Relaxed structures from a DFT study of interstitial H near the interface of Si3N4 on Si(111)

They can include metastable forms and reference structures, such as a clean host or a free molecule. Learned potentials proposed many of the starting structures, and made any amorphous part.

A periodic cell (H26N83Si172, charge +1), relaxed in r2SCAN:
281
Lattice="11.5491 0 0 0 13.3358 0 -0.9832 0.6514 26.3475" pbc="T T T"
Si 7.429 6.506 0.448
Si 1.613 3.39 0.491
Si 11.142 6.684 0.461
Si 3.616 6.925 0.563
Si 11.223 0.311 0.727
Si 5.276 3.6 0.699
Si 1.79 10.184 0.652
Si 5.686 10.21 0.711
Si 3.49 0.188 0.77
Si 9.319 10.237 0.919
Si 9.344 3.387 0.998
Si 7.492 0.183 1.144
Si 1.643 5.69 1.173
Si 11.318 9.002 1.243
Si 7.474 8.85 1.37
Si 5.443 5.761 1.521
Si 3.685 9.099 1.45
Si 1.573 12.395 1.488
Si 5.465 12.409 1.542
Si 3.486 2.384 1.568
Si 7.259 2.477 1.6
Si 9.324 5.667 1.589
Si 11.324 2.411 1.714
Si 9.434 12.419 1.797
Si 1.672 5.689 3.657
Si 11.327 9.011 3.703
Si 3.638 9.049 3.807
Si 7.451 8.966 3.769
Si 3.558 2.387 3.91
Si 7.388 2.418 3.938
Si 5.512 5.744 3.881
Si 9.356 5.71 3.923
Si 1.632 12.392 3.857
Si 5.486 12.407 3.88
Si 11.308 2.378 4.021
Si 9.429 12.386 4.077
Si 1.693 7.902 4.526
Si 3.566 4.617 4.626
Si 11.32 4.625 4.646
Si 9.402 7.946 4.608
Si 7.424 11.229 4.563
Si 3.572 11.267 4.601
Si 1.671 1.252 4.738
Si 5.486 1.286 4.702
Si 9.331 1.302 4.742
Si 7.42 4.625 4.703
Si 5.525 7.95 4.665
Si 11.334 11.203 4.676
Si 1.696 7.901 6.92
Si 7.415 11.223 6.927
Si 3.591 11.265 6.942
Si -0.251 4.601 7.012
Si 3.586 4.595 7.013
Si 7.444 4.621 7.045
Si 5.515 7.943 7.017
Si 9.386 7.928 6.971
Si -0.227 11.259 7.013
Si 1.68 1.267 7.082
Si 5.501 1.282 7.052
Si 9.351 1.277 7.092
Si 1.693 10.133 7.712
Si 9.362 10.159 7.7
Si 1.655 3.502 7.848
Si 5.537 3.512 7.846
Si -0.231 6.818 7.753
Si 3.604 6.801 7.797
Si 7.439 6.842 7.788
Si 5.493 10.171 7.785
Si 7.406 13.441 7.769
Si -0.256 13.5 7.832
Si 3.606 13.457 7.791
Si 9.352 3.499 7.856
Si 9.372 10.122 10.022
Si 1.698 10.188 10.034
Si -0.203 6.818 10.1
Si 7.42 6.832 10.136
Si 5.489 10.15 10.149
Si 7.395 13.093 10.11
Si 3.63 13.464 10.12
Si 1.648 3.509 10.224
Si 9.402 3.544 10.234
Si 5.52 3.565 10.232
Si 3.615 6.785 10.166
Si -0.25 13.554 10.199
H 7.542 1.248 10.677
Si -0.222 9.063 10.721
Si 3.61 2.351 10.847
Si 3.545 9.015 10.845
Si 7.448 9.058 10.846
Si 9.376 5.788 10.888
Si 9.437 12.291 10.898
Si 1.696 12.399 10.883
Si 1.688 5.739 11.021
Si -0.275 2.436 11.137
Si 5.543 5.762 11.125
Si 5.418 12.307 11.138
Si 7.452 2.71 11.31
Si -0.271 9.088 13.007
Si 3.601 2.36 13.138
Si 9.363 5.824 13.208
Si 3.478 9.053 13.157
Si 7.401 9.083 13.163
Si 9.379 12.349 13.221
Si 1.674 12.459 13.218
Si 1.777 5.814 13.409
Si -0.29 2.588 13.568
Si 5.588 5.75 13.573
Si 5.409 12.316 13.582
Si 7.472 2.341 13.716
Si 9.371 8.064 13.887
Si -0.194 11.26 13.895
Si 1.663 1.368 14.039
Si 5.434 8.103 14.012
Si 7.457 11.243 14.036
Si 3.638 4.488 14.097
Si 1.531 8.071 14.088
Si -0.249 5.05 14.221
Si 3.385 11.128 14.185
Si 9.552 1.078 14.302
Si 5.301 1.218 14.348
Si 7.635 4.704 14.376
H 7.651 11.04 15.503
N 9.686 8.239 15.6
N 5.392 8.709 15.631
N 0.154 11.23 15.63
N 1.948 1.452 15.746
N 3.524 3.881 15.695
H 7.026 2.187 15.799
N -0.541 5.881 15.832
N 1.04 8.438 15.805
N 3.002 10.461 15.819
N 9.849 13.587 15.852
H 9.359 9.12 15.989
N 4.771 1.234 16.073
N 8.094 4.838 16.064
H 6.143 8.361 16.225
Si 3.333 2.246 16.323
Si -0.421 7.628 16.328
Si 1.332 10.114 16.333
H 1.53 0.775 16.39
Si 4.304 9.578 16.637
H -0.3 3.178 16.674
Si 9.728 5.016 16.66
Si -0.579 12.402 16.666
N 7.139 2.267 16.808
N 10.27 3.386 16.84
Si 8.764 13.361 17.194
Si 7.096 3.957 17.279
Si 4.017 4.405 17.284
N 7.043 13.017 17.26
Si 5.941 1.156 17.385
N 5.623 4.641 17.502
H 3.224 7.634 17.514
H 8.199 7.838 17.542
H 3.52 12.436 17.579
H 1.98 5.427 17.68
N 5.221 10.58 17.678
N 9.671 11.908 17.66
N 0.651 13.066 17.735
N 3.659 8.51 17.796
N 3.254 2.88 17.897
N 2.922 5.535 18.039
N 0.995 10.41 18.028
Si 6.615 11.508 18.038
N 10.846 8.162 18.053
H 0.308 0.564 18.207
N 9.605 5.803 18.186
Si 9.641 2.718 18.282
N 9.382 1.045 18.425
Si 9.287 7.427 18.421
N 7.854 10.361 18.529
N 3.223 12.168 18.512
N 8.168 3.614 18.645
Si 1.559 11.946 18.718
H 10.126 5.374 18.944
N 5.13 1.436 19.018
Si 0.092 9.344 19.047
H 0.164 3.508 19.149
Si 9.248 11.215 19.138
Si 4.457 11.162 19.182
Si 4.44 8.379 19.305
N -0.597 2.899 19.422
N 6.133 8.117 19.369
H 7.336 1.072 19.543
Si 3.756 2.556 19.46
N 5.892 12.074 19.481
Si 7.347 9.258 19.682
Si 3.072 5.578 19.751
Si 8.697 0.669 19.942
H 1.648 1.682 19.922
N 8.482 7.78 20.005
N 10.349 10.161 20.008
Si 7.79 4.182 20.18
N 3.712 7.122 20.152
Si 5.586 13.588 20.174
N 4.059 4.159 20.274
N 6.603 5.417 20.287
N 4.132 9.818 20.266
N 8.6 12.331 20.31
N 1.189 9.004 20.358
N 1.508 11.973 20.449
N 2.437 1.974 20.494
N 1.52 6.111 20.535
Si 6.829 7.015 20.472
Si 2.204 7.688 20.834
H 9.082 7.883 20.831
N 9.286 4.524 20.936
Si 10.38 3.16 20.999
N 9.176 1.818 21.152
N 6.772 3.24 21.234
Si 5.503 4.413 21.223
N 7.205 9.941 21.218
N 4.375 12.959 21.268
Si 1.366 10.493 21.377
N 6.575 0.655 21.569
Si 2.773 12.513 21.625
Si 7.745 11.555 21.716
N 0.337 3.914 21.785
Si 10.216 10.109 21.788
Si 0.663 5.575 21.905
Si 7.614 1.963 21.972
Si 3.773 9.649 22.039
N 6.53 7.359 22.143
Si 2.07 1.958 22.208
N 2.746 10.937 22.342
N 2.734 8.258 22.379
Si 9.428 5.042 22.524
N -0.841 6.213 22.52
N 0.152 10.442 22.521
Si 6.607 8.979 22.551
N 9.125 11.177 22.605
Si 5.493 13.141 22.575
N 9.611 8.704 22.761
N 2.423 13.676 22.773
N 5.182 4.993 22.867
N 6.536 11.896 23.012
H 2.604 5.484 23.109
N 5.083 9.553 23.071
N 0.595 1.919 23.189
N 3.331 2.696 23.244
N 8.051 5.508 23.318
N 1.684 5.886 23.289
N 9.954 3.624 23.411
Si 6.454 6.116 23.386
Si 0.102 3.527 23.49
Si 10.486 7.481 23.65
N 7.815 1.909 23.668
Si 1.977 7.547 23.777
Si 8.91 9.931 23.796
Si 3.3 1.079 24.028
Si 4.389 3.857 23.998
N 4.965 13.914 24.014
N 0.428 8.213 24.138
N 7.293 9.538 24.087
Si 5.948 10.659 24.074
Si 0.202 9.953 24.178
Si 6.359 1.536 24.56
Si 9.124 2.674 24.586
Si 0.586 1.706 24.896
N 5.606 2.996 24.871
N 10.181 10.183 24.909
Si 8.352 5.704 24.999
H 3.914 7.974 24.964
H 2.049 11.19 24.968
N 9.681 6.876 25.127
N 0.637 3.486 25.164
H 6.292 3.674 25.201
N 6.728 6.451 25.151
N 2.969 7.661 25.171
H 4.944 12.263 25.218
H 3.332 5.551 25.32
N 1.148 10.838 25.266
H 10.145 11.122 25.291
N 2.163 0.994 25.383
N 10.35 1.468 25.351
N 3.862 4.689 25.389
N 5.056 11.26 25.377
N 8.537 4.039 25.597
H 7.667 13.327 25.593
H 8.14 11.289 25.834
N 7.074 0.768 25.86

A periodic cell (H26N83Si172, charge +1), relaxed in r2SCAN:
281
Lattice="11.5491 0 0 0 13.3358 0 -0.9832 0.6514 26.3475" pbc="T T T"
Si 7.435 6.509 0.449
Si 1.618 3.392 0.485
Si 11.147 6.684 0.457
Si 3.622 6.926 0.559
Si 11.227 0.311 0.724
Si 5.282 3.601 0.699
Si 1.795 10.183 0.651
Si 5.692 10.211 0.713
Si 3.495 0.19 0.77
Si 9.326 10.237 0.919
Si 9.351 3.386 0.993
Si 7.499 0.184 1.141
Si 1.651 5.692 1.166
Si 11.324 9.001 1.248
Si 7.481 8.855 1.38
Si 3.693 9.1 1.448
Si 5.45 5.764 1.518
Si 1.578 12.396 1.486
Si 5.473 12.41 1.542
Si 3.491 2.386 1.566
Si 7.267 2.478 1.599
Si 9.33 5.666 1.586
Si 11.333 2.412 1.709
Si 9.441 12.419 1.796
Si 1.69 5.696 3.649
Si 11.339 9.016 3.706
Si 7.464 8.985 3.783
Si 3.652 9.056 3.807
Si 3.572 2.392 3.909
Si 7.401 2.422 3.936
Si 9.368 5.717 3.922
Si 5.528 5.752 3.878
Si 1.644 12.397 3.857
Si 5.5 12.413 3.882
Si 11.321 2.384 4.017
Si 9.441 12.391 4.075
Si 1.708 7.908 4.523
Si 3.583 4.624 4.621
Si 11.339 4.635 4.631
Si 9.414 7.953 4.611
Si 3.587 11.274 4.602
Si 7.436 11.25 4.593
Si 1.686 1.258 4.736
Si 5.5 1.291 4.704
Si 9.345 1.305 4.737
Si 7.432 4.629 4.701
Si 5.54 7.958 4.667
Si 11.347 11.209 4.677
Si 1.716 7.912 6.918
Si 3.611 11.275 6.945
Si -0.22 4.618 6.992
Si 3.613 4.604 7.008
Si 7.462 4.622 7.043
Si 9.4 7.942 6.974
Si 5.535 7.956 7.019
Si -0.213 11.269 7.016
Si 7.433 11.277 6.968
Si 1.699 1.272 7.081
Si 5.532 1.289 7.053
Si 9.36 1.284 7.085
Si -0.212 6.831 7.745
Si 1.711 10.145 7.71
Si 9.372 10.174 7.704
Si 1.681 3.512 7.833
Si 9.393 3.511 7.819
Si 3.624 6.81 7.791
Si 7.456 6.845 7.783
Si 5.517 10.186 7.789
Si -0.242 13.511 7.829
Si 3.63 13.468 7.791
Si 5.553 3.512 7.854
Si 7.426 13.489 7.857
Si 1.714 10.176 10.033
Si 9.376 10.171 10.026
Si -0.201 6.819 10.092
Si 7.439 6.832 10.131
Si 3.65 13.453 10.124
Si 1.684 3.52 10.21
Si 5.598 3.515 10.246
Si 9.41 3.503 10.182
Si 3.648 6.782 10.16
Si 5.519 10.181 10.153
Si -0.231 13.545 10.2
Si 7.432 13.477 10.254
Si -0.226 9.075 10.708
Si 3.642 2.345 10.825
Si 3.579 9.019 10.83
Si 7.468 9.065 10.835
Si 9.384 5.749 10.854
Si 1.712 12.39 10.875
Si 9.4 12.357 10.872
Si 1.707 5.752 11.006
Si -0.245 2.442 11.086
Si 7.524 2.369 11.086
Si 5.572 5.726 11.102
Si 5.494 12.357 11.101
Si -0.243 9.078 12.995
Si 3.551 2.348 13.123
Si 3.485 9.007 13.142
Si 9.404 5.847 13.172
Si 7.414 9.07 13.153
Si 9.403 12.32 13.193
Si 1.681 12.444 13.213
Si 1.795 5.794 13.398
Si 7.84 2.477 13.514
Si -0.289 2.603 13.518
Si 5.606 5.723 13.548
Si 5.406 12.204 13.541
Si 9.394 8.075 13.876
Si -0.179 11.239 13.893
Si 1.627 1.357 14.037
H 6.436 1.765 14.045
Si 5.451 8.081 14.012
Si 7.486 11.226 14.044
Si 3.655 4.467 14.103
Si 1.54 8.044 14.089
Si -0.237 5.05 14.216
Si 3.371 11.075 14.173
Si 9.626 1.025 14.288
Si 7.684 4.747 14.348
Si 4.986 0.988 14.409
H 7.666 11.026 15.513
N 9.693 8.229 15.594
N 5.399 8.691 15.63
N 0.161 11.214 15.631
H 6.929 2.221 15.731
N 3.523 3.868 15.704
N 1.872 1.491 15.753
N -0.538 5.869 15.829
N 1.046 8.42 15.806
N 3.004 10.439 15.816
N 9.871 13.576 15.853
N 8.091 4.841 16.048
H 9.36 9.105 15.988
N 4.654 1.147 16.116
H 6.147 8.344 16.229
Si -0.418 7.615 16.327
Si 1.336 10.095 16.335
H 1.484 0.782 16.386
Si 3.264 2.26 16.351
H -0.323 3.15 16.645
Si 4.309 9.561 16.634
N 7.027 2.291 16.737
Si 9.725 5.008 16.652
Si -0.57 12.382 16.67
N 10.253 3.372 16.822
N 7.035 13.017 17.242
Si 8.766 13.342 17.181
Si 7.069 3.966 17.252
Si 4.013 4.417 17.288
Si 5.909 1.139 17.379
N 5.613 4.683 17.502
H 3.223 7.623 17.518
H 8.202 7.828 17.535
H 3.514 12.423 17.572
H 1.966 5.417 17.687
N 5.22 10.571 17.671
N 9.668 11.897 17.654
N 0.651 13.054 17.74
N 3.66 8.5 17.795
N 3.236 2.895 17.914
N 2.91 5.543 18.037
N 0.994 10.399 18.027
Si 6.612 11.503 18.029
N 10.846 8.149 18.052
H 0.299 0.548 18.214
N 9.601 5.789 18.181
Si 9.626 2.713 18.268
N 9.356 1.042 18.405
Si 9.286 7.415 18.418
N 7.85 10.356 18.522
N 3.221 12.156 18.506
N 8.14 3.596 18.617
Si 1.56 11.933 18.72
H 10.127 5.363 18.936
N 5.118 1.435 19.015
Si 0.09 9.334 19.047
H 0.151 3.495 19.132
Si 9.244 11.206 19.135
Si 4.456 11.155 19.177
Si 4.44 8.372 19.305
N -0.614 2.893 19.409
N 6.133 8.111 19.365
H 7.319 1.059 19.529
Si 3.748 2.558 19.471
N 5.887 12.075 19.467
Si 7.346 9.252 19.677
Si 3.066 5.577 19.75
Si 8.681 0.663 19.93
H 1.652 1.657 19.929
N 8.481 7.773 20
N 10.346 10.155 20.003
Si 7.778 4.172 20.16
N 3.711 7.117 20.152
Si 5.581 13.584 20.169
N 4.054 4.158 20.275
N 6.598 5.412 20.28
N 4.133 9.812 20.263
N 8.595 12.326 20.301
N 1.187 8.999 20.358
N 1.508 11.966 20.448
N 2.434 1.97 20.499
N 1.516 6.109 20.529
Si 6.827 7.009 20.469
Si 2.203 7.684 20.833
H 9.081 7.877 20.826
N 9.273 4.517 20.92
Si 10.371 3.156 20.99
N 9.164 1.813 21.135
N 6.764 3.232 21.222
Si 5.501 4.412 21.223
N 7.203 9.937 21.212
N 4.374 12.951 21.263
Si 1.366 10.486 21.377
N 6.572 0.65 21.562
Si 2.773 12.506 21.627
Si 7.744 11.55 21.713
N 0.328 3.911 21.771
Si 10.215 10.104 21.785
Si 0.655 5.571 21.897
Si 7.609 1.96 21.965
Si 3.774 9.643 22.038
N 6.529 7.355 22.139
Si 2.072 1.951 22.212
N 2.747 10.93 22.34
N 2.734 8.253 22.377
Si 9.42 5.037 22.511
N 10.7 6.209 22.508
Si 6.608 8.975 22.548
N 0.151 10.439 22.518
N 9.125 11.174 22.598
Si 5.493 13.136 22.571
N 9.609 8.701 22.755
N 2.426 13.669 22.775
N 5.182 4.99 22.865
N 6.536 11.892 23.007
H 2.594 5.472 23.106
N 5.084 9.549 23.068
N 0.596 1.917 23.184
N 3.334 2.691 23.242
N 8.05 5.504 23.312
N 1.677 5.88 23.281
N 9.949 3.614 23.393
Si 6.453 6.114 23.386
Si 0.098 3.524 23.48
Si 10.483 7.476 23.643
N 7.815 1.905 23.659
Si 1.975 7.54 23.774
Si 8.91 9.929 23.793
Si 3.303 1.074 24.03
Si 4.391 3.853 23.997
N 4.968 13.91 24.01
N 0.426 8.208 24.129
N 7.294 9.535 24.082
Si 5.949 10.656 24.073
Si 0.202 9.947 24.177
Si 6.362 1.531 24.557
Si 9.124 2.67 24.579
Si 0.587 1.708 24.894
N 5.607 2.991 24.866
N 10.182 10.178 24.903
Si 8.354 5.701 24.994
H 3.912 7.977 24.954
H 2.051 11.182 24.965
N 6.731 6.452 25.148
N 9.683 6.874 25.121
N 0.634 3.488 25.154
H 6.291 3.668 25.203
N 2.97 7.657 25.164
H 4.947 12.259 25.216
N 10.351 1.467 25.344
H 3.346 5.555 25.317
N 1.149 10.831 25.263
H 10.146 11.111 25.296
N 2.165 0.996 25.381
N 3.867 4.688 25.387
N 5.059 11.256 25.375
N 8.543 4.037 25.59
H 7.671 13.324 25.591
H 8.145 11.282 25.831
N 7.08 0.766 25.856

A periodic cell (H26N83Si172, charge +1), relaxed in r2SCAN:
281
Lattice="11.5491 0 0 0 13.3358 0 -0.9832 0.6514 26.3475" pbc="T T T"
Si 1.608 3.387 0.492
Si 7.424 6.505 0.451
Si 11.135 6.684 0.462
Si 3.611 6.925 0.565
Si 11.218 0.308 0.732
Si 5.271 3.598 0.702
Si 1.784 10.182 0.657
Si 5.681 10.208 0.716
Si 3.486 0.185 0.774
Si 9.313 10.237 0.922
Si 9.339 3.385 1.002
Si 7.487 0.182 1.148
Si 1.636 5.69 1.167
Si 11.311 9.002 1.246
Si 7.469 8.853 1.383
Si 5.437 5.761 1.522
Si 3.68 9.098 1.454
Si 1.567 12.394 1.493
Si 5.461 12.406 1.546
Si 3.481 2.382 1.571
Si 7.253 2.476 1.603
Si 9.317 5.666 1.59
Si 11.319 2.41 1.716
Si 9.428 12.417 1.802
Si 1.654 5.698 3.647
Si 11.316 9.018 3.707
Si 7.442 8.984 3.786
Si 3.628 9.055 3.811
Si 3.549 2.389 3.913
Si 7.381 2.42 3.94
Si 9.344 5.719 3.924
Si 5.504 5.752 3.883
Si 1.623 12.396 3.862
Si 5.479 12.408 3.885
Si 11.299 2.382 4.023
Si 9.42 12.389 4.081
Si 1.681 7.909 4.526
Si 3.547 4.628 4.604
Si 11.306 4.631 4.641
Si 9.392 7.954 4.615
Si 7.415 11.249 4.599
Si 3.564 11.272 4.607
Si 1.662 1.257 4.741
Si 5.479 1.287 4.704
Si 9.324 1.304 4.742
Si 7.41 4.628 4.702
Si 5.516 7.958 4.67
Si 11.325 11.209 4.683
Si 1.678 7.914 6.92
Si 3.583 11.271 6.949
Si 3.541 4.624 6.985
Si 7.441 4.633 7.044
Si 11.277 4.616 7.006
Si 9.373 7.946 6.977
Si 5.506 7.962 7.022
Si -0.24 11.269 7.021
Si 7.405 11.275 6.973
Si 1.667 1.271 7.085
Si 5.499 1.272 7.054
Si 9.336 1.278 7.089
Si 1.681 10.144 7.717
Si 9.346 10.176 7.713
Si 1.629 3.51 7.84
Si 5.499 3.525 7.766
Si 9.345 3.493 7.848
Si -0.247 6.829 7.758
Si 3.589 6.822 7.792
Si 7.427 6.853 7.786
Si 5.489 10.189 7.801
Si -0.269 13.508 7.842
Si 3.595 13.464 7.794
Si 7.406 13.49 7.86
Si 1.68 10.179 10.038
Si 9.354 10.153 10.034
Si 5.236 3.711 10.097
Si -0.243 6.813 10.105
Si 7.413 6.837 10.131
Si 3.632 13.448 10.122
Si 1.592 3.531 10.216
Si 9.376 3.499 10.224
Si 3.589 6.811 10.161
Si 5.491 10.186 10.163
Si -0.254 13.541 10.211
Si 7.418 13.406 10.254
Si -0.251 9.066 10.725
Si 3.512 2.335 10.841
Si 3.547 9.041 10.848
Si 7.44 9.066 10.85
H 6.347 2.853 10.911
Si 9.342 5.747 10.892
Si 9.4 12.326 10.901
Si 1.692 12.388 10.885
Si 1.665 5.757 11.022
Si -0.29 2.424 11.139
Si 5.524 5.801 11.133
Si 5.466 12.353 11.136
Si 7.735 2.163 11.302
Si -0.269 9.073 13.011
Si 3.621 2.353 13.136
Si 9.364 5.804 13.208
Si 3.48 9.036 13.161
Si 7.405 9.074 13.167
Si 9.393 12.332 13.224
Si 1.679 12.441 13.22
Si 1.776 5.803 13.409
Si -0.281 2.571 13.572
Si 5.594 5.725 13.58
Si 5.407 12.3 13.573
Si 7.523 2.276 13.729
Si 9.372 8.047 13.889
Si -0.189 11.242 13.903
Si 1.679 1.353 14.033
Si 5.441 8.088 14.014
Si 7.46 11.236 14.038
Si 3.637 4.477 14.097
Si 1.533 8.057 14.091
Si -0.246 5.033 14.222
Si 3.391 11.111 14.188
Si 9.576 1.047 14.328
Si 5.322 1.191 14.348
Si 7.65 4.658 14.359
H 7.646 11.029 15.506
N 9.686 8.221 15.603
N 5.394 8.689 15.635
N 0.16 11.212 15.638
N 1.957 1.438 15.741
N 3.525 3.869 15.693
H 7.061 2.152 15.806
N -0.54 5.866 15.831
N 1.043 8.422 15.81
N 3.007 10.445 15.824
N 9.87 13.568 15.873
H 9.361 9.104 15.989
N 4.78 1.224 16.07
N 8.095 4.813 16.051
H 6.145 8.341 16.229
Si 3.341 2.233 16.321
Si -0.419 7.612 16.331
Si 1.338 10.097 16.339
H 1.54 0.758 16.383
Si 4.309 9.564 16.642
H -0.298 3.167 16.681
Si 9.725 5.001 16.655
Si -0.567 12.382 16.679
N 7.145 2.253 16.816
N 10.271 3.373 16.843
Si 8.776 13.343 17.207
Si 7.098 3.944 17.275
Si 4.019 4.393 17.284
N 7.052 13.003 17.265
Si 5.947 1.142 17.387
N 5.625 4.63 17.499
H 3.228 7.622 17.518
H 8.197 7.837 17.545
H 3.523 12.421 17.583
H 1.981 5.416 17.68
N 5.226 10.566 17.681
N 9.681 11.892 17.674
N 0.663 13.051 17.741
N 3.662 8.498 17.801
N 3.258 2.866 17.896
N 2.923 5.522 18.04
N 0.999 10.395 18.034
Si 6.62 11.496 18.042
N 10.847 8.149 18.057
H 0.32 0.552 18.209
N 9.598 5.793 18.178
Si 9.64 2.707 18.285
N 9.386 1.033 18.435
Si 9.285 7.418 18.42
N 7.857 10.35 18.536
N 3.229 12.152 18.517
N 8.168 3.605 18.646
Si 1.565 11.931 18.724
H 10.115 5.362 18.936
N 5.132 1.423 19.019
Si 0.094 9.331 19.053
Si 9.251 11.202 19.149
H 0.163 3.5 19.154
Si 4.462 11.149 19.186
Si 4.441 8.367 19.31
N -0.599 2.892 19.426
N 6.134 8.107 19.373
H 7.338 1.059 19.548
Si 3.757 2.544 19.46
N 5.895 12.062 19.485
Si 7.349 9.247 19.688
Si 3.072 5.566 19.753
Si 8.699 0.658 19.95
H 1.654 1.654 19.926
N 8.483 7.767 20.007
N 10.35 10.147 20.016
Si 7.788 4.173 20.181
N 3.713 7.109 20.155
Si 5.587 13.576 20.177
N 4.059 4.147 20.275
N 6.601 5.407 20.288
N 4.134 9.805 20.271
N 8.602 12.32 20.319
N 1.19 8.992 20.365
N 2.438 1.965 20.496
N 1.521 6.099 20.537
Si 6.829 7.005 20.475
N 1.51 11.96 20.454
Si 2.206 7.676 20.838
H 9.085 7.869 20.832
N 9.283 4.516 20.939
Si 10.379 3.153 21.002
N 9.175 1.81 21.158
N 6.771 3.23 21.236
Si 5.502 4.403 21.225
N 7.206 9.93 21.224
N 4.376 12.947 21.272
Si 1.366 10.481 21.383
N 6.574 0.646 21.574
Si 2.774 12.502 21.63
Si 7.746 11.545 21.723
N 0.335 3.905 21.788
Si 10.216 10.098 21.795
Si 0.662 5.567 21.908
Si 7.612 1.955 21.976
Si 3.774 9.638 22.044
N 6.528 7.35 22.146
Si 2.068 1.949 22.21
N 2.747 10.925 22.348
N 2.736 8.247 22.383
Si 9.425 5.034 22.528
N 10.707 6.204 22.524
N 0.153 10.432 22.527
Si 6.607 8.969 22.556
N 9.126 11.167 22.611
Si 5.493 13.132 22.579
N 9.61 8.695 22.766
N 2.422 13.667 22.775
N 5.179 4.984 22.869
N 6.536 11.887 23.018
H 2.604 5.478 23.109
N 5.083 9.544 23.076
N 0.593 1.91 23.192
N 3.328 2.688 23.247
N 8.048 5.501 23.321
N 1.684 5.878 23.291
N 9.951 3.617 23.416
Si 6.45 6.108 23.389
Si 0.099 3.518 23.493
N 7.812 1.903 23.672
Si 10.485 7.472 23.654
Si 1.976 7.539 23.78
Si 8.909 9.921 23.802
Si 3.298 1.071 24.031
Si 4.385 3.85 24
N 4.963 13.907 24.017
N 0.427 8.204 24.143
N 7.292 9.528 24.093
Si 5.948 10.651 24.08
Si 0.2 9.944 24.185
Si 6.355 1.53 24.563
Si 9.12 2.669 24.59
Si 0.583 1.699 24.9
N 5.601 2.99 24.874
N 10.18 10.174 24.915
Si 8.348 5.699 25.001
H 3.913 7.966 24.967
H 2.045 11.185 24.974
N 9.676 6.872 25.129
N 0.635 3.479 25.166
H 6.287 3.668 25.204
N 6.724 6.447 25.154
N 2.967 7.658 25.174
H 4.943 12.256 25.219
H 3.327 5.545 25.321
N 1.144 10.833 25.271
H 10.143 11.113 25.294
N 2.161 0.987 25.386
N 10.346 1.463 25.355
N 3.858 4.685 25.391
N 5.054 11.253 25.381
N 8.533 4.035 25.601
H 7.664 13.324 25.6
H 8.134 11.285 25.835
N 7.069 0.764 25.865
